Relaxed structures from a DFT study of Ga on Hf's site near the interface of amorphous HfO2 on amorphous InGa3Zn2O8

They can include metastable forms and reference structures, such as a clean host or a free molecule. Learned potentials proposed many of the starting structures, and made any amorphous part.

A periodic cell (Ga61Hf79In20O320Zn40, charge +1), relaxed in HSE06:
520
Lattice="11 11 0 -11 11 0 0 0 25.96" pbc="T T T"
O -4.705 8.414 0.012
O 6.313 8.361 0.01
Ga 0.869 4.84 0.18
Ga 0.859 15.87 0.214
O 0.623 1.317 0.38
O 0.623 12.343 0.387
Ga -9.187 9.346 0.566
Ga 1.805 9.344 0.571
O 4.522 5.736 0.728
O -6.695 10.99 0.658
O 4.266 10.987 0.681
O 4.49 16.765 0.746
O 0.519 8.056 0.835
O 0.607 18.981 0.766
O -0.715 5.836 0.93
O -7.539 8.473 0.929
O 3.448 8.455 0.905
Zn -6.238 12.891 0.991
Zn 4.74 12.894 1.012
O -0.748 16.843 0.966
In -1.276 2.441 1.099
In -1.273 13.434 1.102
O -3.273 9.954 1.322
O 7.682 9.965 1.328
O 1.833 5.503 1.662
O -3.822 5.864 1.711
Zn -3.711 11.842 1.713
Zn 7.263 11.861 1.716
O 1.817 16.503 1.709
O -3.813 16.865 1.724
Zn -3.919 7.973 1.789
Zn 7.086 7.966 1.801
In -1.21 9.803 1.839
In 9.755 9.845 1.854
O -10.005 10.343 1.936
O 1.033 10.367 1.944
Ga -6.499 9.777 2.095
Ga 4.49 9.778 2.107
Ga -9.615 12.286 2.127
Ga 1.388 12.295 2.14
O -4.786 13.614 2.148
Zn -5.288 15.574 2.104
Zn 5.702 15.586 2.094
O -7.862 13.021 2.17
O 3.137 13.027 2.198
O 6.211 13.623 2.152
Ga 0.51 6.762 2.263
Ga 0.494 17.776 2.278
O -1.941 18.809 2.338
O 0.574 3.02 2.384
O -1.971 7.77 2.357
O 0.573 14.024 2.401
O -2.109 3.735 2.547
Ga -2.113 5.621 2.547
In 3.462 6.763 2.45
O -1.657 11.857 2.474
O 9.325 11.878 2.482
Ga -2.103 16.594 2.545
In 3.45 17.775 2.467
O -2.115 14.714 2.556
Zn 2.614 3.836 2.69
Zn 2.615 14.843 2.712
O -5.781 8.082 2.868
O 5.212 8.08 2.855
O -5.228 11.048 2.987
O 5.755 11.059 2.989
O 1.716 7.849 3.138
O 1.692 18.866 3.151
O 4.219 4.91 3.363
O 4.222 15.911 3.375
O -0.409 5.786 3.542
O -7.678 10.183 3.451
O 3.332 10.164 3.484
Zn -3.452 13.858 3.636
Zn 7.548 13.881 3.629
O -0.415 16.784 3.561
Ga -9.507 9.672 3.726
Ga 1.5 9.657 3.728
Zn -6.959 12.016 3.694
Zn 4.03 12.008 3.721
Ga 0.15 4.061 3.878
Ga 0.162 15.064 3.899
O -0.708 9.643 3.977
O -0.731 20.666 4
O -9.84 11.76 4.062
O 1.166 11.759 4.076
O -2.815 6.05 4.314
O -2.821 17.067 4.294
In -1.953 7.959 4.498
Ga -4.256 10.655 4.474
Ga 6.738 10.664 4.468
In -0.915 11.795 4.501
In 10.076 11.808 4.511
In -1.961 18.97 4.49
O 1.885 4.261 4.551
O 1.89 15.264 4.581
Ga -5.548 7.881 4.71
Ga 5.436 7.89 4.702
O -3.902 8.892 4.685
O 7.085 8.898 4.668
O 3.462 6.897 4.874
O -2.977 11.974 4.937
O 8.013 11.98 4.939
O 3.461 17.901 4.862
O -0.774 2.969 5.03
O -0.759 13.962 5.045
Ga 3.443 5.053 5.145
O -4.398 14.583 5.096
O 6.598 14.575 5.102
Ga 3.453 16.059 5.159
O -7.311 12.969 5.266
O 3.676 12.97 5.289
Ga -3.788 5.197 5.573
O 1.6 9.309 5.577
Ga -3.787 16.209 5.558
O 1.604 20.323 5.576
O -5.109 6.445 5.723
O 5.895 6.456 5.709
O -5.122 11.249 5.979
O 5.856 11.261 5.963
In -9.1 12.28 6.002
In 1.886 12.278 6.018
Ga 2.745 8.03 6.105
Ga 2.748 19.037 6.093
Zn -5.93 13.909 6.169
Zn 5.061 13.916 6.177
O -6.439 8.702 6.312
O 4.553 8.714 6.31
O -1.279 18.912 6.444
O -0.198 0.35 6.55
O -1.274 7.911 6.45
O -0.203 11.336 6.548
Zn 0.009 9.33 6.679
Zn -0.001 20.341 6.663
Ga -0.578 3.412 6.798
O 4.067 4.537 6.809
Ga -3.53 12.118 6.763
Ga 7.44 12.125 6.757
Ga -0.573 14.402 6.812
O 4.065 15.546 6.832
Ga -6.272 10.385 7.087
Ga 4.71 10.402 7.082
O 1.038 2.666 7.293
O -3.066 5.185 7.293
O -0.48 5.16 7.268
O 1.026 13.641 7.338
O -0.477 16.15 7.292
O -3.063 16.197 7.28
Zn -5.352 7.25 7.415
Zn 5.627 7.264 7.393
O -7.977 11.03 7.363
O 3.005 11.035 7.382
O -1.92 2.341 7.591
Ga -1.89 6.62 7.61
O -4.671 13.325 7.573
O -1.92 13.326 7.591
O 6.318 13.334 7.582
Ga -1.883 17.622 7.605
O 2.015 7.451 7.683
O 2.033 18.434 7.669
O -2.686 10.776 7.797
O 8.303 10.782 7.769
O -3.591 7.653 8.205
O 7.383 7.667 8.204
Ga -1.064 11.639 8.21
Ga 9.914 11.655 8.195
Zn 0.898 5.917 8.252
Zn 0.911 16.913 8.255
O -5.222 10.37 8.582
O 5.768 10.416 8.565
O 0.389 20.848 8.645
In -3.328 3.615 8.72
Ga 4.197 4.693 8.731
O 0.386 9.856 8.659
In -3.319 14.619 8.703
Ga -3.543 9.41 8.83
Ga 7.42 9.438 8.809
Ga 4.195 15.69 8.758
O -6.46 6.694 8.897
O 4.517 6.676 8.858
Ga -8.815 10.383 8.875
Ga 2.182 10.386 8.902
Zn 1.742 2.707 9.008
Zn 1.756 13.688 9.041
O -7.252 13.905 9.109
O 3.753 13.899 9.15
O -0.818 6.909 9.202
Zn -5.464 12.496 9.154
Zn 5.494 12.521 9.17
O -0.823 17.928 9.197
Ga 2.824 7.413 9.412
Ga 2.836 18.421 9.394
O -7.563 9.207 9.533
O 3.435 9.199 9.539
O -5.015 15.648 9.514
O 5.98 15.649 9.538
O 2.337 5.495 9.566
O 2.367 16.486 9.561
O -9.036 11.829 9.946
Ga -0.28 8.716 10.005
O 1.959 11.812 10.001
O -1.062 12.012 10.045
O 9.913 12.005 10.033
Ga -0.295 19.727 9.991
In 6.337 6.64 10.115
O -2.052 9.355 10.12
O 8.915 9.375 10.104
O -3.811 13.07 10.119
O 7.17 13.068 10.13
In -4.672 6.628 10.181
O 6.368 8.833 10.432
O -2.203 4.178 10.508
O -4.573 8.815 10.453
O -2.189 15.191 10.482
O 1.335 18.856 10.546
O 1.33 7.87 10.584
Ga -6.127 9.871 10.606
O 1.033 3.208 10.718
Ga -1.471 5.877 10.668
Ga 4.823 9.889 10.651
O -6.154 11.686 10.719
O 4.818 11.698 10.739
Ga -1.469 16.89 10.669
O 1.091 14.213 10.765
Ga -2.666 11.938 10.991
Ga 8.309 11.92 10.99
Zn 0.515 0.523 11.131
In -7.609 13.049 11.1
O -2.868 17.907 11.135
O -2.855 6.893 11.16
Zn 0.508 11.506 11.193
In 3.364 13.047 11.171
Ga 1.793 4.861 11.363
Ga 1.835 15.89 11.37
Ga 7.879 8.851 11.613
O 3.461 4.053 11.657
O -0.049 5.396 11.683
Ga -3.054 8.828 11.656
Zn 7.274 14.414 11.701
Zn -3.717 14.454 11.669
O 3.488 15.052 11.72
O -0.031 16.413 11.666
O 5.151 6.593 11.813
O 0.107 9.643 11.849
O 0.134 20.645 11.789
O -5.762 6.534 11.941
In -0.682 3.129 12.061
In -0.659 14.151 12.07
O -3.345 10.712 12.178
O 7.575 10.716 12.164
O -6.485 9.317 12.312
O 4.423 9.369 12.354
Ga 1.195 19.083 12.432
Ga 4.749 4.998 12.482
Ga 1.153 8.087 12.485
O 8.476 13.028 12.515
O -2.529 13.069 12.504
Ga 4.814 15.922 12.576
O 2.069 6.373 12.795
O 2.1 17.364 12.755
O 0.169 1.302 12.897
O -8.043 12.086 12.865
O 0.158 12.329 12.938
O 2.973 12.117 12.977
O -4.997 14.778 13.008
Zn -5.281 8.033 13.148
Zn 5.616 8.029 13.068
O 6.034 14.666 13.098
O 1.214 3.8 13.307
O 7.503 8.299 13.29
O -0.389 7.478 13.435
O -3.387 8.295 13.353
O 1.167 14.818 13.356
O -0.366 18.524 13.402
Zn -0.492 21.46 13.43
Zn -7.501 10.307 13.488
Zn -0.52 10.454 13.494
Zn 3.462 10.317 13.629
O -1.393 4.241 13.741
O -1.457 15.356 13.666
Hf 0.168 5.555 13.844
Hf 0.176 16.6 13.841
O 2.211 19.64 13.975
Hf 1.794 2.108 14.077
O 2.143 8.652 14.056
Hf -3.52 11.781 14.06
Hf 7.457 11.756 14.088
Hf 1.792 13.157 14.152
O 4.228 5.253 14.265
Zn -1.985 18.887 14.344
O 4.306 16.216 14.357
Zn -2.004 7.642 14.506
O 8.96 10.642 14.61
Hf 3.217 17.885 14.611
Hf 3.116 6.887 14.654
O -2.046 10.693 14.718
O 4.936 7.821 14.868
O -6.025 7.867 14.927
O -5.229 12.785 14.862
O 5.792 12.729 15.08
Hf -5.752 14.714 15.082
O 0.396 10.537 15.192
Hf 5.318 14.686 15.241
O 0.352 21.438 15.181
O 1.6 5.679 15.308
O -4.724 10.411 15.257
O -7.814 10.796 15.34
O -2.389 13.146 15.29
O 8.62 13.056 15.317
O 1.669 16.714 15.251
O 6.366 10.336 15.373
O -7.779 13.905 15.373
O 3.253 10.715 15.51
O 3.166 13.945 15.501
O -4.029 15.846 15.54
O -0.987 5.891 15.613
Hf -2.157 15.181 15.59
O -0.891 16.833 15.644
Hf -2.067 4.097 15.713
O -3.943 4.807 15.65
O 0.748 1.873 15.782
O 0.739 12.928 15.849
O -2.817 18.928 16.029
Hf -9.245 9.407 16.054
Hf 10.021 11.747 16.079
Hf -0.98 11.833 16.109
O -2.922 7.847 16.163
Hf 1.653 9.411 16.177
Hf 6.227 8.437 16.276
Hf -6.156 11.509 16.276
Hf -4.763 8.647 16.372
Hf 4.944 11.34 16.477
O 2.704 7.612 16.582
O 2.819 18.607 16.551
O 0.193 19.023 16.675
O 0.004 8.062 16.813
O -0.014 3.967 16.945
Hf 0.607 6.114 17.029
Hf 0.765 17.051 17.008
Hf 1.944 2.999 17.116
O -5.713 14.82 17.127
O 0.099 14.996 17.06
Hf 1.951 13.924 17.232
O 5.351 14.838 17.243
O 5.403 6.902 17.408
O 4.926 9.47 17.438
O -6.196 9.7 17.479
O 9.654 10.239 17.475
O -5.469 7.107 17.604
O -1.026 10.396 17.579
O -2.548 15.391 17.592
Hf -1.569 19.246 17.645
O -2.524 4.169 17.695
O -4.87 12.105 17.712
O -7.406 12.708 17.742
Hf -4.385 16.328 17.725
Hf -1.866 8.454 17.821
O -8.841 10.092 17.829
O -1.299 1.681 17.885
Hf -4.171 5.455 17.866
O 2.274 10.036 17.926
O 3.576 12.709 17.916
O -1.405 12.872 17.87
O 2.16 4.841 17.974
O -3.615 9.518 18.038
O 2.221 15.833 18.027
O 6.054 11.847 18.092
Hf -7.289 8.036 18.393
Hf 3.683 8.017 18.418
O 7.434 8.322 18.446
O 1.247 1.924 18.624
O -3.038 17.959 18.573
O -2.763 6.729 18.69
O 1.103 12.681 18.656
Hf -0.846 3.52 18.841
Hf -0.974 14.706 18.794
O -0.4 16.898 18.757
O -0.22 5.68 18.882
Hf -5.737 13.668 18.872
Hf 5.252 13.74 18.962
O 1.709 18.515 19.001
O 1.709 7.518 19.084
Hf -4.397 10.94 19.344
Hf 9.945 11.233 19.28
Hf -8.323 11.501 19.253
Hf -0.8 11.501 19.254
Hf 2.692 11.437 19.41
O -4.907 15.569 19.468
O 3.875 6.347 19.62
O -0.898 8.305 19.61
O 6.127 15.68 19.552
O -0.864 19.434 19.558
O 3.858 17.412 19.664
Hf 1.788 5.588 19.905
Ga 6.392 11.28 19.877
O -4.023 13.023 19.87
Hf 1.823 16.659 19.919
O -7.618 9.382 20.023
O 3.549 9.4 20.024
O -10.222 10.72 20.025
O -6.335 11.877 19.96
O 6.913 13.153 20.03
O 8.246 10.745 20.129
O -2.077 4.386 20.217
O 0.831 10.662 20.165
O -2.493 10.786 20.163
O 4.584 12.019 20.221
O 0.653 15 20.248
O -2.202 15.585 20.17
O -1.04 1.93 20.415
O 0.74 3.877 20.352
Hf -1.557 6.377 20.426
O -6.862 14.373 20.443
O -1.15 13.152 20.457
O 4.095 14.478 20.464
Hf -1.502 17.481 20.507
Hf 0.991 19.768 20.507
Hf 0.868 8.682 20.573
O -4.769 9.751 20.988
O -8.617 12.487 21.149
Hf 4.729 5.276 21.179
O 6.171 9.903 21.172
O 2.277 12.653 21.19
Hf 4.709 16.328 21.223
O 0.417 17.785 21.25
O 0.377 6.694 21.309
Hf -3.353 14.275 21.286
O -2.94 18.651 21.303
Hf -3.396 3.399 21.394
O -2.87 7.642 21.374
Hf 0.595 2.24 21.504
Hf 0.519 13.434 21.557
O 2.679 5.582 21.73
O 2.641 16.622 21.751
Hf -6.593 9.058 21.851
Hf 4.396 9.05 21.884
Hf -2.801 9.593 21.855
Hf 8.13 9.582 21.851
O -0.697 20.526 21.899
O -5.701 7.207 22.014
O 5.307 7.167 21.991
O -0.671 9.441 21.99
Hf -6.796 12.986 22.033
O -4.367 15.895 21.986
O -4.446 4.944 22.081
O 2.302 8.402 22.086
Hf 4.131 13.039 22.095
O 2.292 19.452 22.12
O -1.966 5.551 22.435
O -1.839 16.684 22.429
O -6.728 10.956 22.535
O -4.766 13.163 22.504
O 4.095 10.963 22.565
O 6.145 13.201 22.597
O -6.767 14.956 22.905
O 4.17 15.016 22.946
Hf -3.772 17.643 22.936
O -2.335 2.765 22.986
Hf -3.764 6.69 22.973
O -2.3 13.866 22.962
O 0.446 3.416 23.13
Hf 1.655 6.741 23.071
Hf 1.637 17.784 23.102
O 0.458 0.904 23.234
O 0.4 11.996 23.247
O 0.469 14.564 23.162
O 7.265 8.646 23.527
O -3.761 8.717 23.508
O -2.268 10.748 23.513
O 8.693 10.711 23.522
Hf -0.264 10.167 23.792
Hf -0.325 21.15 23.751
Hf -1.341 4.329 23.888
Hf -1.383 15.434 23.948
O 0.279 19.193 23.93
O 0.389 8.193 23.984
O -6.716 8.918 24.01
O 4.281 8.915 24.039
O -7.833 12.693 24.018
O 3.147 12.726 24.098
O 3.123 6.348 24.404
Hf -3.905 13.198 24.409
Hf 7.058 13.207 24.444
O 3.101 17.393 24.416
O 0.315 5.765 24.485
O -5.205 5.987 24.505
O 5.807 5.957 24.465
O 0.323 16.813 24.543
Hf -7.063 10.846 24.566
Hf 3.894 10.847 24.583
Hf 1.266 2.167 24.667
O -2.491 6.574 24.704
O -4.91 11.307 24.683
O 6.059 11.288 24.7
Hf 1.245 13.219 24.685
O -2.463 17.44 24.695
Hf 4.141 4.477 24.788
Hf 4.125 15.513 24.835
O -9.066 10.27 24.964
O 1.883 10.277 24.962
O -2.965 3.917 25.091
O -2.988 14.894 25.12
Hf -3.467 9.974 25.158
Hf 7.498 9.955 25.171
Hf -0.779 7.345 25.383
Hf 4.647 7.449 25.37
Hf -6.355 7.479 25.379
O -5.59 13.994 25.4
O 5.394 14.025 25.443
Hf -0.813 18.366 25.416
O -0.317 3.479 25.545
O 2.329 3.814 25.461
O -1.358 9.406 25.515
O 2.315 14.851 25.504
O -0.339 14.515 25.555
O -1.383 20.4 25.551
Zn -3.763 5.496 25.81
Zn -3.805 16.476 25.827
O -2.791 12.265 25.887
O 8.195 12.268 25.901
